Simulation summary

Q: What does PBEsol (partly with r2SCAN force constants) + T-matrix and Boltzmann transport give for a W_Si center in 4H-CSi (P6_3mc, no. 186) (polytype 4H, Si k-site, defect charge +1, spin S = 1/2, no carrier-phonon scattering, orientational average) (remark: the same calculation in r2SCAN missed its lab check on dopants that give free carriers; the defect's scattering is probably a little low; leaves out scattering by the defect's spin or reorientation; rough, as its electronic state depends on the k-points; the force constants are rough; sensitive to a small gap between the defect's levels)?
A: The threshold defect concentration (lowering the lattice thermal conductivity at 300 K by 10%) is 5.7e+17 cm⁻³ and the threshold defect concentration (lowering the lattice thermal conductivity at 300 K by 50%) is 1.3e+19 cm⁻³.

Q: What does LAK with a full core hole on r2SCAN geometries give for an O atom (neighbours Zn at 1.91 Å (which has 4 O), In at 2.09 Å (6 O), In at 2.18 Å (6 O), In at 2.64 Å (5 O)) in amorphous InZnO_x (In/Zn = 2/1) (pristine structure from quench run 6, 1 eV line broadening, absolute energy scale set by the measured peak of ZnO) (remark: such values missed their lab check; a learned potential made the glass)?
A: The onset of the O K-edge absorption (where the cross-section reaches 0.25 Mb) is 531.70 eV, the centroid of the O K-edge absorption (over 528 to 548 eV) is 538.00 eV, the peak energy of the O K-edge absorption (1st of 3 peaks) is 534.5 eV, the peak energy of the O K-edge absorption (2nd of 3 peaks) is 535.9 eV and the peak energy of the O K-edge absorption (3rd of 3 peaks) is 539.4 eV.